1. ErSb(100) on top of InGaP2(100) [zincblende (110)]: r2SCAN+rVV10 with HSE06 band edges (remark: this method failed a lab check: a barrier's change between two metals on one substrate; 4f levels left out) electron barrier 1.00 eV, hole barrier 0.78 eV
2. Ru2Si(100) deposited on V3B2(100): r2SCAN+rVV10 work of separation 6.64 J/m², shortest distance across 2.07 Å, contact potential 0.86 eV
3. Pd(001) deposited on YVO4(110) (zircon type): r2SCAN+rVV10 spacing 1.77 Å
4. Al0.25Ga0.75Sb/In0.625Al0.375As0.8125Sb0.1875 on GaSb(001): HSE06 with spin–orbit coupling electron barrier from the first layer into the second -0.620 eV, hole barrier from the first layer into the second 0.451 eV, theoretical first layer's gap 0.880 eV, theoretical second layer's gap 0.711 eV